Calculated properties

Crystal & Symmetry & Theory & Magnitude of the In quadrupole coupling constant [MHz] & Highest-frequency In NQR line [MHz] & tin electric field gradient (Vzz) [×10²¹ V/m²] & Quadrupole asymmetry parameter for tin \\
\hline
Ba1 In1 Ir1 Sn1 & R3m, No. 160 & r²SCAN & 185 & 30.8 & 16.9 & 0.00 \\